## Be2PN3 (Cmc21), at 5 GPa
r2SCAN results
εs: 8.5

## ScNiCuZn (F-43m, #216)
PBEsol results
density of electronic states g(E) within roughly 0.2 eV on either side of the Fermi level: 0.577 states/eV per atom
average vF: 5.287 10⁵ m/s
isotropic shear modulus μ (Hill approximation): 40.23 GPa
Young's modulus (Voigt–Reuss–Hill average): 109.1 GPa
C11: 155.2 GPa
C12: 112.3 GPa

## TiAg3S4 (P-43m)
mBEEF results
ΔHf: -0.59 eV/atom

## V3Al (Cmmm, #65)
HSE06 results
remark: doubtful: it includes the strain energy of another functional's geometry
ΔHf: -0.14 eV/atom

## LiBaAs (P63/mmc)
BLYP results
remark: doubtful
electron effective mass m*: 0.24 m0

## RbInSnBr6 (P312, #149)
MACE-MPA-0 (machine-learned potential) results
ΔHf: -1.21 eV/atom

## Au3TaSSe3 (R3m, #160)
r2SCAN results
V/N: 27.5 Å³/atom

## InAl4P5 (I-4, #82)
PBEsol results
polycrystalline shear wave velocity: 3.812 km s⁻¹
Debye temperature from elastic constants: 456.0 K